DFT results

Compound	Symmetry	System	Method	Remark	Result
amorphous In-Ga-Zn oxide (In:Ga:Zn = 1:1:2)	-	Zn atom (bonded to 5 O; 3.68 Å from the defect) at an O vacancy holding one H (charge +1; as H on metal; the missing O was bonded to 2 Ga and 1 Zn; nearest metals Ga at 1.8 Å, Zn at 2.2 Å, Ga at 2.9 Å, Zn at 3.1 Å and Zn at 3.2 Å)	DFT-r2SCAN	not checked against measurements; a learned potential made the glass; includes a lasting rearrangement of the glass; without the cell's charged background, about 0.2 eV higher per unit of positive charge; with the core hole its sign may differ	initial-state Zn 1s binding-energy shift (relative to its element's mean in the defect-free film) -0.34 eV; initial-state Zn 1s binding-energy shift (relative to the same atom without the defect) -0.09 eV
β-Si3N4(0001) with 6.0 NH2 and 6.0 NH per nm²	-	band of the twist of NH2 bonded to Hf and Si (mixed with the wag of NH2 bonded to Hf and Si; the higher in wavenumber of 2 such; one mode per cell) at the reacting site before the step N-H* + N-Hf(NH2)3* → (N)2Hf(NH2)2* + NH3 (earlier: HfCl4 binds at N-H and loses Cl as HCl, then NH3 replaces the grafted group's Cl with NH2, releasing HCl (three times)), 1.5 nm² cell	r2SCAN+rVV10	-	share of the named motion in the band 46 %
aqueous reaction of water with the MoO3 model cluster MoO2(OH)-OMoO2OH that breaks the Mo–O bond	-	cluster-continuum, 1 added explicit waters, pure H2O, hydrolysis path	PBE0-D3(BJ)/SMD//B3LYP-D4	this method missed its lab check; the metal has fewer neighbors than in many solids, so may react far more easily than its film; the metal may hold too few waters; ωB97M-V's barriers on metals are below measured ones; forms with a further bridge, which can be much lower, were left out	Gibbs energy barrier at 25 °C (largest rise from the reactants or any minimum reached first) 29.8 kJ/mol; log10 of the Eyring rate per bond in s⁻¹ (25 °C, in pure water) 7.6
4H-SiC	P63mc	Cl on C's site next to Mg on Si's site, 4H polytype, charge 0, spin 1/2, on the hexagonal site of C and the quasi-cubic site of Si, about C1 symmetry, nucleus: Mg with 3 C at 2.02 to 2.03 Å and 1 Cl at 2.32 Å, part of the defect, 3.87 Å from the atom with the most spin	DFT-HSE06	-	quadrupole coupling eQVzz/h of ²⁵Mg 28.5 MHz; field-gradient asymmetry η 0.09; net spin on the atom (in its Voronoi cell) 0.002 electrons
amorphous InGaO_x (In/Ga = 1/1)	-	O atom (bonded to 1 In and 2 Ga; 3.18 Å from the defect) at an O vacancy holding two H (charge +2; as one H on metal and a hydroxyl; the missing O was bonded to 3 Ga; nearest metals Ga at 1.9 Å, Ga at 2.0 Å, Ga at 2.4 Å, In at 3.3 Å and Ga at 3.3 Å)	DFT-r2SCAN	not checked against measurements; a learned potential made the glass; without the cell's charged background, about 0.2 eV higher per unit of positive charge; with the core hole its sign may differ	initial-state O 1s binding-energy shift (relative to its element's mean in the defect-free film) 0.11 eV; initial-state O 1s binding-energy shift (relative to the same atom without the defect) 0.00 eV
heavily silicon-doped BAs (F-43m, 1.1×10²¹ dopant atoms/cm³ on 3.12% of the boron sites)	-	periodic dopants in the neutral charge state, lattice vectors of the r2SCAN-relaxed undoped host, spin-orbit effects omitted	HSE06 on r2SCAN geometries	not checked against measurements	number of free electrons per dopant 1; calculated band gap of the undoped host 1.820 eV
amorphous In-Zn oxide (In:Zn = 1:3)	-	O atom (bonded to 1 In and 3 Zn at 1.97 to 2.13 Å), defect-free, quenched sample 6	r2SCAN with semicore states	such values missed their lab check; a learned potential made the glass	quadrupole coupling C_Q of ¹⁷O 2.09 MHz
zinc-blende SiGe	F-43m	cadmium incorporated on the silicon sublattice, ordered alloy, charge state -1, S = 1/2, approximately Cs symmetry	DFT-HSE06	sensitive to the k-mesh	net spin on all the Cd atoms 0.11 electrons; net spin on all the Ge atoms 0.63 electrons; net spin on all the Si atoms 0.27 electrons
amorphous InZnO_x (In/Zn = 2/1)	-	O atom (bonded to 3 In and 1 Zn at 2.07 to 2.16 Å), defect-free quenched configuration #5	r2SCAN with semicore states	such values missed their lab check; a learned potential made the glass	quadrupole coupling C_Q of ¹⁷O -2.14 MHz
diamond cubic silicon	Fd-3m	sulfur-oxygen pair (S_Si–O_i), total spin moment of 0 μB in the +2 charge state and 1 μB in the +1 charge state	HISS	such values missed their lab check	emission width at 0 K (electron capture at charge +2) 0.05 eV; emission width at 0 K (hole capture at charge +1) 0.13 eV
Pt(NH2)Cl(CO)2 + NH3 → Pt(NH2)2(CO)2 + HCl (gas-phase protonolysis)	-	-	ωB97M-V//ωB97X-D3(BJ)	this method missed its lab check on transition metals' reaction enthalpies	reaction enthalpy at 298 K 92.5 kJ/mol; Gibbs energy of reaction at 100 °C and 1 bar 96.1 kJ/mol; Gibbs energy of reaction at 200 °C and 1 bar 96.7 kJ/mol; Gibbs energy of reaction at 300 °C and 1 bar 97.2 kJ/mol; Gibbs energy of reaction at 400 °C and 1 bar 97.5 kJ/mol
monoclinic hafnia	-	sulfur-tungsten pair (S_O–W_Hf), charge +1, spin 1/2, on the O site with 4 Hf at a mean 2.20 Å, about C1 symmetry, nucleus: O with 1 W at 1.86 Å and 2 Hf at 2.12 to 2.21 Å, 1.86 Å from the atom with the most spin	DFT-HSE06	-	principal ¹⁷O hyperfine value (smallest in size) 7.37 MHz; principal ¹⁷O hyperfine value (middle in size) -12.2 MHz; principal ¹⁷O hyperfine value (largest in size) 12.5 MHz; core-polarization part of the isotropic ¹⁷O hyperfine coupling 2.16 MHz
the aqueous cleavage of the Si-O bond of Si(CH2Cl)(CH3)2-OSiH3 (a cluster model of a silylated oxide or low-k film) by H3PO4	-	3 further explicit waters, etchant at 1 mol/L, direct path with no adduct	ωB97M-V/SMD//B3LYP-D4	this method missed its lab check	electronic energy of the reactant complex relative to the separated reactants -28.9 kJ/mol; electronic energy of the transition state relative to the separated reactants (Si-O forms, Si-O breaks and 3 H transfers) 39.6 kJ/mol; electronic energy of the product complex relative to the separated reactants -41.6 kJ/mol
β-Ga2O3 (C2/m) containing Pb_Ga defects at 6.3×10²⁰ cm⁻³ (1.67% of all Ga sites)	-	r2SCAN cell dimensions of the dopant-free crystal, periodic neutral dopants on 6-coordinate sites with O ligands, local point group m, spin-orbit effects excluded	TASK on r2SCAN geometries	not checked against measurements; another form is close in energy, and other methods may prefer it	calculated mean energy of the minority-spin Pb s level in the gap (above the valence band edge) 3.11 eV; calculated bottom of the minority-spin Pb s level in the gap (above the valence band edge) 3.02 eV; calculated top of the minority-spin Pb s level in the gap (above the valence band edge) 3.13 eV; filling of the minority-spin Pb s level in the gap 0.0 %; share on Pb of the minority-spin Pb s level in the gap 40 %
bare Cu(111) surface	-	C atom (bonded to 3 H and N; one of 2 alike) of intact adsorbed SiH3(NMe2), surface coverage 1.14 nm⁻²	RPBE ΔSCF on r2SCAN+rVV10 geometries	not checked against measurements	core-level C 1s binding-energy shift (relative to C bonded to 3 H and N in gaseous SiH3(NMe2), after adding the adsorbate-free surface's work function) -1.18 eV
zirconium nitride (ZrN)	Fm-3m	B randomly substituted for N, 6% of N sites, equivalent to 2.9 per 100 total lattice sites	r2SCAN on PBEsol geometries	-	rough share of the projected density of states at the Fermi level (on Zr) 82 %; rough share of the projected density of states at the Fermi level (on N) 17 %; rough share of the projected density of states at the Fermi level (on B) 1 %
diamond (carbon)	-	magnesium–vacancy pair (Mg_C–V_C), total spin moment of 2 μB in the -2 charge state and 1 μB in the -3 charge state	DFT-r2SCAN	an unsure charge correction; this method missed its lab check	transition level above valence band (-2/-3) 3.79 eV; transition level below conduction band (-2/-3) 0.57 eV
cubic gallium phosphide	-	tellurium-hydrogen pair (Te_P–H_i), charge 0, atom: Ga with 1 H at 1.62 Å, 3 P at 2.34 Å and 1 Te at 3.03 Å, 1.6 Å from the defect	PBEsol ΔSCF on r2SCAN geometries	such values missed their lab check, which had only other elements; one k-point can split like atoms by about 0.3 eV	core-level Ga 2p binding-energy shift (relative to the perfect crystal) -0.43 eV
zinc selenide (ZnSe)	F-43m	interstitial Cu at the perfect screw dislocation, b = 1/2⟨110⟩, u = ⟨110⟩, minimum-energy core found, linear defect density of one per 16.0 Å	DFT-r2SCAN	-	distance from Cu to its nearest atom (in the bulk, charge +1) 2.49 Å; Löwdin charge of Cu (in the bulk, charge +1) 0.60 e
Ge(111), with one Br on each top Ge atom	-	etch step (*Ge)3GeBr + Br2(g) → (*Ge)2GeBr2 + *GeBr (Br2 breaking the Ge-Ge back bond), 1.25 nm² cell	r2SCAN+rVV10	other bonds change too	zero-point correction to the reaction energy (from the separated reactants to the product) -0.03 eV
titanium disilicide (TiSi2)	Cmcm	nickel incorporated on the titanium sublattice, chemical-potential range limited by precipitation of the pure elements or by vacancies forming spontaneously, without other compounds as competing phases	PBEsol on r2SCAN geometries	not checked against measurements	solution energy (Ti-rich, Ni from bulk Ni) 2.48 eV; solution energy (Si-rich, Ni from bulk Ni) 0.46 eV
antipolar orthorhombic (Pbca) ZrO2 with Al on 6.25% of the cation sites and W on 3.12% of the cation sites	-	stress-free, one quasi-random Zr29Al2WO64 cell	r2SCAN+rVV10	-	volume per cation site 33.10 Å³
a free-standing (101) film of 6 cation layers cut from anatase (I41/amd) TiO2	-	2×1 cell, bare, doped with 1 Ta for Ti and 1 N for O per 39 Å² cell, dopants in the second cation layer	r2SCAN on r2SCAN+rVV10 geometries	the same calculation in r2SCAN+rVV10 missed its lab check	segregation energy from the film's middle (negative if favorable) -0.153 eV per Ta
amorphous In-Ga-Zn oxide (In:Ga:Zn = 5:1:3)	-	In atom (bonded to 5 O at 2.01 to 2.50 Å), defect-free, quenched sample 5	LAK on r2SCAN geometries	such values missed their lab check, which had only other elements; a learned potential made the glass	quadrupole coupling C_Q of ¹¹⁵In 320 MHz